{"compound": "O vacancy plus H close to the interface between Al₂O₃ and the (0001) face of GaN", "system": "Ga-face (0001) GaN/a-Al₂O₃ interface 1, 2.7 Å into the Al₂O₃", "method": "r²SCAN", "remark": "one site in one model; includes a wider rearrangement of the stack; a lower structure may be missing; not checked against measurements", "Eb (>0 bound) vs. interstitial H at 5.1 Å in a-Al₂O₃, EF = E_CBM(GaN) [eV]": 0.02}